Ir(111), with a quarter layer of O in fcc hollows (2×2), Hf atom (bonded to 4 I, and to O and 2 Ir of the surface) of intact adsorbed HfI4, coverage 0.98 per nm²
functional: RPBE ΔSCF on r²SCAN+rVV10 geometries
remark: not checked against measurements; partly dissociated, with a bond stretched by over 18%; at best metastable, as a reacted form is lower; a bond of the surface opens; less sure for a transition metal in a compound
ΔBE(Hf 4f7/2) vs. Hf bonded to 4 I in gas-phase HfI$_{4}$, after adding the work function Φ of the adsorbate-free surface: -2.46 eV

silicon (Si), Os at an interstitial site, charge +1, spin 1/2, about D2d symmetry, nucleus: Si with 4 Si at 2.35 to 2.36 Å, 4.53 Å from the atom with the most spin, mean of 4 alike
functional: r²SCAN on HSE06 geometries
remark: sensitive to the k-mesh
atomic spin population (Voronoi partitioning): 0.018 electrons

aqueous Si-N bond rupture in the Si(OSiH$_{3}$)$_{2}$(NH$_{2}$)-NHSiH$_{3}$ cluster model of Si oxynitride with HF as the etching species, explicit solvation by 3 further H2O, 1 mol dm⁻³ etchant, by an associative mechanism
functional: LC-ωPBE-D3(BJ)/SMD//B3LYP-D4
remark: this method missed its lab check; probably overstates the barrier, as another protonated group would leave first; ωB97M-V's Si-N barriers are far below those from measured etch rates
effective activation Gibbs energy at 25 °C (maximum rise above the lowest preceding minimum, reactants included): 46.4 kJ/mol
log10 of the per-bond transition state theory rate in s⁻¹ at 25 °C in 1 M etchant: 4.7

clean Mo(110), C atom (bonded to H and 2 C, and to 3 Mo of the surface; one of 2 alike) of intact adsorbed RuCp2, surface concentration Γ = 0.89 nm⁻²
functional: r²SCAN on r²SCAN+rVV10 geometries
remark: partly dissociated, with a bond stretched by over 18%
ground-state Bader charge of C: -0.39 e
Bader charge on C in the core-hole state, including the charge of the hole: -1.19 e
increase in the adsorbate's Bader electron population with the core hole (an overestimate of the charge transfer): 0.79

O vacancy near the amorphous-Al$_{2}$O$_{3}$/bixbyite-In$_{2}$O$_{3}$(001) interface, 4.7 Å away from interface 1, within the bixbyite In$_{2}$O$_{3}$
functional: DFT (r2SCAN)
remark: one site in one model; shallow levels aren't counted
stable charge state across the band gap of bixbyite In$_{2}$O$_{3}$: 2 e

gaseous HfMe3, name: trimethylhafnium
functional: binary-encounter-Bethe (BEB) theory on Hartree-Fock orbitals with an ωB97M-V threshold
remark: not checked against measurements; Hartree-Fock's electronic state may differ from DFT's
maximum total electron ionization cross section σ$_{max}$: 14.4 Å²
electron impact energy at maximum σ$_{ion}$: 67 eV

a-In-Ga-Zn-O (In:Ga:Zn = 2:2:1) containing an H_i defect, simulation cell of 168 atoms, sample ID 5
functional: DD-PBE0
remark: a learned potential made the glass; not checked against measurements
charge transition level ε(+1/-1) below the CBM using the lowest-energy site of each charge state (-1 state restricted to the hydride): -0.47 eV
E$_{C}$ − ε(+1/-1) with each charge state at its lowest-energy site: -0.45 eV

disilicon dinitride oxide (Si$_{2}$N$_{2}$O) in No. 36, vacant Si site, net magnetization 1 μB (q = -1), 0 μB (q = -2), metastable geometry for q = -1
functional: DFT (r2SCAN)
remark: one charge is never the lowest (negative U); such values missed their lab check
spectral width of the emission at T = 0 K (e⁻ capture, initial q = -1): 0.69 eV
emission linewidth at 0 K for hole capture by the -2 charge state: 0.45 eV

bond scission in adsorbed CH$_{3}$NCH yielding CH$_{3}$NC* + H* on the Si/Ti-terminated (131) plane of the C54 polymorph of TiSi$_{2}$ (Miller indices for a < b < c)
functional: r²SCAN+rVV10//rev-vdW-DF2
remark: not checked against measurements
reaction energy E$_{rxn}$, non-interacting separate adsorbates: 0.56 eV

amorphous indium-gallium oxide (1:1 In:Ga), In atom (with a share of the trapped electrons; neighbours O at 2.20, 2.21, 2.24, 2.40 and 2.54 Å; nearest metal Ga at 2.70 Å; 1.65 Å from the defect) at an O vacancy (charge 0; the missing O was bonded to 1 In and 2 Ga; nearest metals Ga at 1.6 Å, In at 1.6 Å, Ga at 2.7 Å, Ga at 3.0 Å and In at 3.2 Å)
functional: DFT (r2SCAN)
remark: a learned potential made the glass
increase in s-electron count within the atomic sphere relative to the same atom without the defect: 0.12

methylated amorphous SiO$_{2}$ as a model for SiOCH, with 2.8 Si–CH$_{3}$ nm⁻² and 1.4 OH nm⁻², reaction O-H* + Ru(EtCp)(NC4H4) → O-Ru(EtCp)* + pyrrole (Ru(EtCp)(NC4H4) = (ethylcyclopentadienyl)(pyrrolyl)ruthenium), surface cell area 1.45 nm², p = 10 Pa
functional: transition-state theory on ωB97M-V//r²SCAN+rVV10
remark: not checked against measurements; one patch of a glass that a learned potential made; the slab may have a lower form
k$_{B}$ T² d ln k$_{des}$/dT for the gaseous product at 250 °C: 1.12 eV
log10 of the desorption rate constant of the gaseous product in s⁻¹ at 250 °C: 6.6

gaseous CHCl3⁺, doublet, cation of: trichloromethane
functional: ωB97X-D3(BJ)
zero-point energy correction: 0.541 eV
lowest harmonic wavenumber ν̃_min: 250 cm^-1
highest harmonic frequency ω$_{max}$: 3199 cm^-1

gas-phase dissociative electron attachment e⁻ + W(O)Me → WMe⁻ + O
functional: ωB97M-V//ωB97X-D3(BJ)
remark: not checked against measurements
thermodynamic energy threshold E$_{thr}$ at 0 K: 6.35 eV

a-InGaZnO$_{4}$, In atom (bonded to 5 O at 2.01 to 2.48 Å), sample 4, generated by quenching, no defect introduced
functional: HSE06 on r²SCAN geometries
remark: such values missed their lab check, which had only other elements; a learned potential made the glass
QCC C_Q for In-115: 267 MHz

MFM capacitor at V = 0 (film: Pca21 Hf$_{0.5}$Zr$_{0.5}$O$_{2}$ (001), both electrodes: Mo (110)), bcc molybdenum constrained to the film's in-plane cell, ordered alloy 8 cationic layers thick held at +1% biaxial strain, one domain, sharp interfaces, polarization defined against the cubic fluorite parent
functional: PBEsol with a finer k-mesh on r²SCAN+rVV10 geometries
remark: the same calculation in HSE06 missed its lab check
n-type Schottky barrier with polarisation pointing away from the interface: 1.34 eV
E$_{C}$ − E$_{F}$ at the interface that the polarisation points towards: 1.01 eV
hole injection barrier at the electrode from which the polarization points away: 2.71 eV
p-type SBH (polarization into the interface): 3.04 eV

aluminum nitride (AlN) in No. 186, cleavage through a sheet of interstitial H in the (10-10) plane, WZ phase, H coverage of the plane 6.47 nm⁻² = 1 per 1×1 surface cell, cell charge q = 0, interlayer distance at the cut 1.79 Å, both faces Al–N terminated, relaxed H-decorated surface after cleavage
functional: DFT (r2SCAN)
remark: may depend on the slab's thickness; may be a surface state
vacuum-referenced binding energy of the highest occupied state of the H-bearing face: 3.51 eV

β-gallium oxide, pair made of H at an interstitial site and a substitutional N impurity at the O site, charge 0, on the O site with 3 Ga at 1.84 to 1.94 Å, atom: O with 3 Ga at 1.86 to 1.98 Å, 1.7 Å from the defect
functional: HSE06 ΔSCF on r²SCAN geometries
remark: such values missed their lab check
O 1s core-level shift relative to the same site in the perfect crystal: 0.21 eV
O 1s BE shift referenced to the mean over O sites in the pristine host: 0.34 eV

copper (Cu) in No. 225, N trapped at a vacancy, equilibrium vacancies, 1 bar N$_{2}$, compound formation excluded
functional: r²SCAN+rVV10 on rescaled r²SCAN geometries
remark: not checked against measurements
base-10 logarithm of the solid solubility of nitrogen at 100 °C in atoms per matrix atom: -40.8
base-10 logarithm of the solid solubility of nitrogen at 400 °C in atoms per matrix atom: -24.2
base-10 logarithm of the solid solubility of nitrogen at 800 °C in atoms per matrix atom: -16.4

cobalt disilicide (CoSi$_{2}$) in No. 225, Ti diffusing by the vacancy mechanism, occupying the Co lattice site, associated with a missing Co atom
functional: RPBE on r²SCAN geometries
remark: not checked against measurements
E$_{b}$(solute–vacancy), with E$_{b}$ > 0 for attraction: 1.22 eV

TiN(111) slab capped by a complete O plane in place of the next N plane, with one O–H bond per three capping O atoms, C atom (bonded to 2 H, C and Ga; one of 3 alike) of intact adsorbed GaEt3, surface concentration Γ = 1.08 nm⁻²
functional: RPBE ΔSCF on r²SCAN+rVV10 geometries
remark: not checked against measurements; an idealized termination; the hole is probably overscreened in this small cell
core-level C 1s binding-energy shift (relative to C bonded to 2 H, C and Ga in gaseous GaEt3, after adding the adsorbate-free surface's work function): -1.93 eV

polar orthorhombic (Pca21) HfO$_{2}$ with Mg on 6.25% of the cation sites and compensating vacancies on 3.12% of the O sites, film orientation (001), biaxial strain 0%, alloy model: one Hf$_{30}$Mg$_{2}$O$_{62}$ SQS, domain state: single, tensor axes: 1 = long axis, 3 = P direction from the fluorite reference
functional: DFT (LDA)
remark: not checked against measurements
elastic modulus C11: 382 GPa
elastic modulus C22: 394 GPa
elastic modulus C33: 403 GPa
elastic modulus C23: 139 GPa
elastic modulus C13: 125 GPa
elastic modulus C12: 158 GPa

Ge (Fd-3m) with Al on 0.781% of the Ge sites (3.4×10²⁰ cm⁻³), periodic array of neutral dopants, at the undoped r2SCAN lattice, no spin-orbit coupling, conduction band edge taken at L
functional: TASK on r²SCAN geometries
remark: the same calculation in HSE06 missed its lab check; the band edge that is followed isn't the host's outermost in this method
computed change in the gap between the host-like VBM and CBM on doping: -0.014 eV

Ti-substituted ZrO$_{2}$ (monoclinic, P21/c) with a Ti cation fraction of 12.5%, unstressed, disorder represented by a single Zr$_{28}$Ti$_{4}$O$_{64}$ quasirandom cell
functional: hybrid DFT (HSE06)
remark: not checked against measurements
⟨ε$_{∞}$⟩: 4.67

one Ne atom on free-standing monolayer 1H-WSe2 with two Se vacancies, one in each face and as close as they can be, at the transition state for passing through
functional: r²SCAN+rVV10
remark: bonds of the sheet break open; new bonds form within the sheet
sheet deformation energy: 3.65 eV
total magnetization: 0.00 μ_B

fluorinated ($\bar{1}$11) facet of m-ZrO$_{2}$ carrying 18.0 F per square nanometre, reaction Zr(C2H5)* + 3 F* → Zr vacancy + ZrF3(C2H5)(g) at a top Zr atom (originally bonded to already come out onto the surface, 6.4 Å from its site, and has 6 F), rebuilt surface structure, A$_{cell}$ = 1.33 nm²
functional: HSE06-D3(BJ)//r²SCAN+rVV10
remark: not checked against measurements; includes a rearrangement of the surface; the surface has many rebuilt forms, and lower ones may exist; the surface is metastable, as it has a lower form
energy required for desorption of the etch product: 2.36 eV

amorphous Ga-Zn oxide (Ga:Zn = 1:2), O atom (bonded to 2 Ga and 1 Zn; 3.35 Å from the defect) at interstitial H (charge -1; as H on metal; nearest metals Zn at 1.6 Å, Zn at 1.8 Å, Zn at 2.8 Å, Zn at 3.2 Å and Ga at 3.3 Å)
functional: LAK on r²SCAN geometries
remark: such values missed their lab check; a learned potential made the glass; usually not the lowest form at this charge; includes a lasting rearrangement of the glass
oxygen-17 quadrupolar coupling C_Q: 5.10 MHz

ligand dissociation step Ni(acac)2* → Ni(acac)* + acac* over Ni(111), acac: acetylacetonate
functional: harmonic transition-state theory on rev-vdW-DF2
remark: this method missed its lab check on barriers; close to its periodic image, so may depend on the cell's size; no saddle, and the path may rise further
lg(k$_{fwd}$/s⁻¹) at 200 °C: 7.4
lg(k$_{fwd}$/s⁻¹) at 300 °C: 8.6
lg(k$_{fwd}$/s⁻¹) at 400 °C: 9.4
log10 of the reverse rate coefficient in s⁻¹ per surface site at 300 °C, for unit coverages of the reacting species: 9.7
log10 of the reaction probability per gas-surface collision at 300 °C: 0.0

Hf$_{0.5}$Zr$_{0.5}$O$_{2}$ in the polar orthorhombic Pca2_1 structure with Al replacing 3.12% and Sc replacing 3.12% of the cations, charge-balanced by vacancies on 1.56% of the O sites, unstressed, disorder represented by a single Hf$_{15}$Zr$_{15}$AlScO$_{63}$ quasirandom cell
functional: DFT (PBEsol)
remark: not checked against measurements
cell parameter a: 5.237 angstrom
b-axis length: 5.032 angstrom
lattice constant c: 5.063 angstrom

gas-phase conversion of PtCl2(CO)2 to Pt(SiH3)Cl(CO)2 via silylation by SiH4 with release of HCl
functional: ωB97M-V//ωB97X-D3(BJ)
Eckart tunnelling factor κ at 100 °C for the highest TS: 1
Eckart tunnelling factor κ at 200 °C for the highest TS: 1
Eckart tunnelling factor κ at 300 °C for the highest TS: 1
Eckart tunnelling factor κ at 400 °C for the highest TS: 1

hydroxylated anatase TiO2(001), with 4.7 terminal OH per nm², etch step *Ti + *OH + HF(g) + NH3(g) → *Ti-F + H2O(g) + NH3(g) (HF turning OH into H2O, with NH3 as the proton's relay), 1.28 nm² cell
functional: r²SCAN+rVV10
remark: the saddle covers only a later part of the step
ZPVE correction to the energy barrier measured from the first point of the pathway: -0.08 eV
zero-point vibrational energy correction to the TS energy, with separated reactants as the zero of energy: 0.13 eV

Se-site Cl in free-standing 2H-MoSe$_{2}$ single layer
functional: r²SCAN+rVV10
stable charge state at midgap Fermi level: 1 e

gas-phase reaction CH3CH(CH3)NCHCHNH → CH3CHCH2 + NHCHCHNH
functional: CCSD(T)//PBE0-D3(BJ)
remark: not checked against measurements
Δ$_{r}$H(298 K): 92.0 kJ/mol